DFT results

DFT (r2SCAN) predicts that intermetallic Zn5Ir6Al (Immm, no. 71) (-2% uniaxial strain along [100]) has a longest Ir–neighbour distance in the first coordination sphere of 2.625 angstrom and a mean ε_trans of 0.653 %.
DFT (r2SCAN) gives calcium magnesium palladium silicide (CaMgPd2Si2) (P-3m1, no. 164) (-0.5% uniaxial strain along [11-20]) a cell volume per atom of 18.2 Å³ per atom.